Simulation summary

- splitting of surface-bound HCHO into surface-bound CH2 and one O adatom on Ru(0001) with C6H5C2H5 preadsorbed at an areal density of 1.3 nm⁻², 1.59 nm² cell, PhEt: ethylbenzene: r2SCAN+rVV10//rev-vdW-DF2 (remark: the same calculation in rev-vdW-DF2 missed its lab check on clean surfaces' barriers; the clean surface's cell may differ in width) energy of the transition state less that on the clean surface, both relative to the gas 0.06 eV
- θ-Al2O3, migration of the calcium interstitial, path: the lowest for long-range travel along one line, charge +2: r2SCAN (remark: not checked against measurements) migration barrier 0.94 eV, migration volume (positive if pressure raises the barrier) 3.4 Å³, slope of the migration barrier with tensile biaxial strain in the (001) plane -180 meV/%, slope of the migration barrier with tensile strain under uniaxial stress along [100] -137 meV/%